Ru (space group P63/mmc), ordered alloy with Sn on 1 of 16 Ru sites, neutral Ru15Sn cell of symmetry P-6m2
functional: r2SCAN
remark: good to about 1 Å³
volume change per Sn atom relative to the pure host: 6.2 Å^3

carbon (space group #227), ordered alloy with Sn substituting for 1 of 16 C atoms, neutral C15Sn cell of symmetry F-43m
functional: r2SCAN
remark: good to about 1 Å³
volume change per Sn atom relative to the pure host: 20.9 Å^3